{"formula": "KBiI₄O₁₂", "sg": "P2₁2₁2", "xc": "r2SCAN+rVV10", "computed electronic band gap [eV]": 3.1}